[PET-OMat-S (machine-learned potential)] La₅PSb₄ in I4/mmm, no. 139, biaxial ε∥ = +3.6%, (001) plane: cell volume per atom = 35.8 Å^3/atom